Simulation summary

Crystal	Case	Theory	Density [g/cm³]	Effective polar phonon frequency [cm-1]
Gd- and F-doped o-Hf0.5Zr0.5O2 (Pca2₁), Gd on 12.5% of cation sites and F on 6.25% of anion sites	unstressed, disorder represented by a single Hf14Zr14Gd4O60F4 quasirandom cell	r²SCAN+rVV10	8.176	298